Q: What does r²SCAN give for calcium iodide (Pnma, orthorhombic)?
A: The polycrystalline transverse sound velocity is 1.366 km/s and the Debye temperature (elastic) is 129.8 K.

Q: What does r²SCAN give for the Cr-Fe-Ga compound CrFe5Ga2 (I4/mmm, tetragonal) (remark: doubtful: it relaxed to a cell whose proportions differ from the given one's by over 8%)?
A: The polycrystalline transverse sound velocity is 2.718 km/s and the Debye temperature (elastic) is 392.7 K.

Q: What does r²SCAN give for B6PAs3Sb2 (P3m1, trigonal)?
A: The polycrystalline transverse sound velocity is 4.729 km/s and the Debye temperature (elastic) is 629.4 K.

Q: What does GGA-PBEsol give for ordered ScCo2Sn0.5Ge0.5 (P4/nmm, tetragonal)?
A: The polycrystalline transverse sound velocity is 3.207 km/s and the Debye temperature (elastic) is 447.5 K.

Task: estimate the r²SCAN result for magnesium lead tin sulfide (MgPb2SnS4) (C2/m, monoclinic).
Answer: polycrystalline transverse sound velocity 2.292 km/s and Debye temperature (elastic) 263.2 K

Q: What does SevenNet-0 (machine-learned potential) give for the Ni-Pd-Au-Al compound NiPd3Au3Al (C222, orthorhombic) (remark: doubtful: it relaxed to a cell whose proportions differ from the given one's by over 8%)?
A: The polycrystalline transverse sound velocity is 1.393 km/s and the Debye temperature (elastic) is 188.3 K.

Q: What does HSE give for Li2ZnBr2I2 (P1, triclinic)?
A: The polycrystalline transverse sound velocity is 1.305 km/s and the Debye temperature (elastic) is 136.5 K.

Task: estimate the GGA-PBEsol result for the Ta-Rh compound TaRh2 (Immm, orthorhombic) (on the lattice of TaPd2).
Answer: polycrystalline transverse sound velocity 2.327 km/s and Debye temperature (elastic) 314.0 K

Q: What does r²SCAN give for the Mn-Fe-Pt-Ni compound Mn4FePtNi4 (P4mm, tetragonal)?
A: The polycrystalline transverse sound velocity is 2.911 km/s and the Debye temperature (elastic) is 415.0 K.

Q: What does r²SCAN give for the Ti-Mn-Fe-Pt compound TiMnFePt (F-43m, cubic) (remark: doubtful)?
A: The polycrystalline transverse sound velocity is 2.363 km/s and the Debye temperature (elastic) is 327.1 K.

Q: What does GGA-PBEsol give for Zn3AsCl3 (Pm, monoclinic)?
A: The polycrystalline transverse sound velocity is 1.866 km/s and the Debye temperature (elastic) is 212.1 K.

Task: estimate the GGA-PBEsol result for ordered In0.2Al0.8P0.4As0.6 (I-4m2, tetragonal).
Answer: polycrystalline transverse sound velocity 3.208 km/s and Debye temperature (elastic) 375.3 K